Calculated properties

BBr adsorbed on W(110) was studied in rev-vdW-DF2, where its total net Bader charge summed over the adsorbate atoms equals -0.67 e, its ΔΦ upon adsorption (1 adsorbate per 1.14 nm²) equals 0.23 eV and its wavenumber of the stiffest harmonic adsorbate mode equals 737 1/cm.
CH2OH* on Al/Co-terminated CoAl(110) was studied in rev-vdW-DF2, where its total net Bader charge summed over the adsorbate atoms equals -0.61 e, its ΔΦ upon adsorption (1 adsorbate per 0.91 nm²) equals -0.56 eV and its wavenumber of the stiffest harmonic adsorbate mode equals 3533 1/cm.
CH3CHC adsorbate on Mo3Si(110), Si-terminated was studied in rev-vdW-DF2, where its total net Bader charge summed over the adsorbate atoms equals -1.20 e, its ΔΦ upon adsorption (1 adsorbate per 1.35 nm²) equals -0.17 eV and its wavenumber of the stiffest harmonic adsorbate mode equals 3008 1/cm.
Within rev-vdW-DF2, Ni-terminated δ-Ni2Si(100) (axes b < a < c) with adsorbed cyclo[C(CH2CH3)CH2CH2CHCH] is found to have a total net Bader charge summed over the adsorbate atoms of -0.04 e, a ΔΦ upon adsorption (1 adsorbate per 1.05 nm²) of -1.00 eV and a wavenumber of the stiffest harmonic adsorbate mode of 3097 1/cm.